Simulation summary

1. CuAu-I ordered InGaAs2 (P-4m2), Au on Ga's site, In and Ga in alternate (001) planes (the real alloy is mostly random), charge 0, atom: As with 1 Ga at 2.43 Å, 1 Au at 2.52 Å and 2 In at 2.64 Å, 2.5 Å from the defect: DFT (r2SCAN) ground-state Bader charge of As -0.45 e, As Bader charge variation ΔQ with respect to the perfect lattice 0.24 e